Within hybrid DFT (HSE06), the Sn_Hf–Ti_Hf center in m-HfO2 (charge +1, spin 1/2, about C1 symmetry, nucleus: O with 1 Ti at 2.06 Å, 1 Hf at 2.23 Å and 1 Sn at 2.27 Å, with the most spin) is found to have a net p spin on the atom (in its PAW sphere) of 0.670 electrons.
Within hybrid DFT (HSE06), Ir_i in alpha-Al2O3 (charge -2, spin 1/2, about C1 symmetry, nucleus: O with 4 Al at 1.81 to 2.14 Å, 4.48 Å from the atom with the most spin) (remark: a lower, rearranged state exists) is found to have a net p spin on the atom (in its PAW sphere) of 0.009 electrons.